HISS run on BiIr2O6 (P-31m) (remark: not the ground state) finished: magnetic moment = 0.32 μB per atom
GGA-PBEsol run on InAgMgCaSe4 (I-4) finished: volume = 28.6 Å³ per atom
HSE06 run on HfCu3Cs2F12 (R-3m), point defect F_i^{0}, 36-atom supercell, elemental reference states (remark: not the ground state; doubtful: it includes the strain energy of another functional's geometry) finished: formation energy = 0.56 eV
HSE06 run on Cs2RuF2I3Br (Fmm2) finished: formation energy = -1.51 eV per atom
r²SCAN run on SnMgSb2 (I-42d), (110)-oriented surface, 6.9-Å-thick slab finished: surface energy = 0.53 J/m²
GGA-PBEsol run on Sn3ZnMg4 (P4/mmm), (110)-oriented surface, 4.5-Å-thick slab finished: work function = 3.91 eV
PET-OMat-S (machine-learned potential) run on RhYSb (F-43m) finished: lowest optical phonon at the zone centre (negative if imaginary) = 115.0 cm⁻¹
LDA run on Ga7P2As5 (Cm), point defect v_As^{0} (site 5 of 5), 28 atoms per supercell finished: calculated widest gap near the Fermi level = 0.265 eV, calculated gap between filled and empty levels = 0.000 eV
GGA-PBEsol run on BaMnPtO6 (P312) (remark: without LO-TO splitting) finished: highest zone-center phonon = 662 cm⁻¹
r²SCAN run on SnPd5Se2 (I4/mmm), isolated sheet, 1 ML (remark: doubtful: it includes the strain energy of another functional's geometry) finished: formation energy = -0.40 eV per atom
HSE06 run on Au8CuSn2 (C2/m) finished: formation energy = -0.03 eV per atom
N12 run on ordered Hg0.6Zn0.4Te (R3m), (11-20)-oriented surface, 9.0-Å-thick slab (remark: doubtful: it includes the strain energy of another functional's geometry) finished: surface energy = 0.09 J/m²
r²SCAN run on ordered PtIn0.5Ga1.5 (Pn-3m) finished: density = 10.60 g/cm³, mean distance to the nearest neighbour = 2.629 Å, lattice constant a = 6.072 Å, mean distance from In to its 4 nearest neighbours = 2.629 Å, mean distance from Ga to its 4 nearest neighbours = 2.629 Å
GGA-PBEsol run on AlZr3C2 MAX phase (P63/mmc), point defect Y_Zr (6-fold site), sublattice concentration 1/18 finished: substitution energy = 1.60 eV
HSE06 run on AgRbF2 (R-3m) finished: calculated smallest direct gap = 5.418 eV, hole mass (harmonic mean over directions) = 4.082 m_e
HISS run on NbBr2I2 (Immm), point defect Cl_Br, sublattice concentration 1/12 finished: calculated widest gap near the Fermi level = 2.122 eV, calculated gap between filled and empty levels = 2.122 eV
optB88-vdW run on Hf3Zr2S9Se (P3m1), neutral Zr vacancy (site 2 of 2), 45-atom cell, from the pure elements (remark: doubtful: it includes the strain energy of another functional's geometry) finished: formation energy = 7.50 eV
r²SCAN run on Yb2OS2 (P21/c), (010) surface, 13.4 Å film (remark: 4f levels left out) finished: ionization energy = 6.04 eV
GGA-PBEsol run on A15 Cr3Si, point defect Y_Cr, sublattice concentration 1/24 finished: density of states within about 0.4 eV of the Fermi level = 0.691 states/eV per atom
MACE-MPA-0 (machine-learned potential) run on Bi2In6Co (P-62m), (10-10)-oriented surface, 6.9-Å-thick slab finished: surface energy = 0.30 J/m²
HSE06 run on SnGe7SeTe7 (P1), neutral Se-on-Te antisite (site 6 of 7), 32-atom cell, from the pure elements (remark: doubtful: it includes the strain energy of another functional's geometry) finished: formation energy = -0.24 eV
LDA run on AlInSr3Si2 (Imm2), (100)-oriented surface, 8.5-Å-thick slab finished: density of states within about 0.2 eV of the Fermi level = 0.507 states/eV per atom
GGA-PBEsol run on Ni5Rh2Ir (I4/mmm), point defect v_Ir^{0}, 32-atom supercell, elemental reference states finished: formation energy = 1.69 eV
r2SCAN+SOC run on HgZnSeTe (Pmn21), (010) surface, 8.7 Å film finished: electron affinity = 3.87 eV